Computed values

At the PBEsol on HSE06 geometries level, interstitial Fe in wurtzite gallium nitride (P6_3mc) (charge +3, spin 5/2, about C3v symmetry, nucleus: Ga with 4 N at 1.84 to 2.15 Å and 1 Fe at 2.43 Å, 2.43 Å from the atom with the most spin, mean of 3 alike) (remark: the isotropic part lacks core polarization) shows a Fermi contact term for ⁶⁹Ga of -16.1 MHz and a ⁶⁹Ga anisotropic hyperfine parameter b (A∥ = a + 2b) of -0.70 MHz.